{"formula": "MoPd5Si4", "sg": "P4/mmm", "xc": "r2SCAN", "ΔH_f [eV atom⁻¹]": -0.15}
{"formula": "Be₃Hg₃SeTe₅", "sg": "P3m1, #156", "xc": "LDA", "remark": "doubtful: it includes the strain energy of another functional's geometry", "ΔH_f [eV atom⁻¹]": -0.20}
{"formula": "In₃Ga₃P₂Sb₃As", "sg": "P1, #1", "xc": "MACE-MPA-0 (machine-learned potential)", "ΔH_f [eV atom⁻¹]": -0.19}
{"formula": "CaRhN", "sg": "P42/mmc", "xc": "LDA", "remark": "doubtful: it includes the strain energy of another functional's geometry", "ΔH_f [eV atom⁻¹]": -0.80}
{"formula": "Sc3Ga2N5", "sg": "I-4m2", "xc": "PET-MAD-S 1.6 (machine-learned potential)", "ΔH_f [eV atom⁻¹]": -1.36}
{"formula": "BaFe₂Ga₅", "sg": "Immm, #71", "xc": "r2SCAN", "ΔH_f [eV atom⁻¹]": -0.16}
{"formula": "ScSeF", "sg": "Pmmn, #59", "xc": "vdW-DF", "remark": "doubtful: it includes the strain energy of another functional's geometry", "ΔH_f [eV atom⁻¹]": -2.86}
{"formula": "CuInO₂", "sg": "C2, #5", "xc": "MACE-MPA-0 (machine-learned potential)", "remark": "doubtful: it relaxed to a cell whose proportions differ from the given one's by over 8%", "ΔH_f [eV atom⁻¹]": -1.05}
{"formula": "Sc₄NiIn₃", "sg": "P4/mmm, #123", "case": "spin-polarized, FM", "xc": "PBEsol", "ΔH_f [eV atom⁻¹]": -0.52}
{"formula": "TaVSSe₃", "sg": "P3m1, #156", "xc": "rev-vdW-DF2", "ΔH_f [eV atom⁻¹]": -0.85}
{"formula": "ordered V₃Al₀.₅Ga₀.₅", "sg": "Amm2, #38", "xc": "r2SCAN", "ΔH_f [eV atom⁻¹]": -0.22}
{"formula": "Rb₂LiNF₆", "sg": "Fm3̄m, #225", "xc": "r2SCAN", "ΔH_f [eV atom⁻¹]": -1.70}